Calculated properties

CrMg2SeO8 in Amm2 was studied in CHGNet 0.3.0 (machine-learned potential), where its volume equals 12.7 Å³/atom.